Simulation summary

formula; symmetry; system; functional; remark; surface energy [J/m²]
NOF3 (001); Pnma; -; r2SCAN+rVV10; -; 0.1
Li3BaYCd2Sb4; P3m1; (0001) surface; r²SCAN; may be polar; 0.5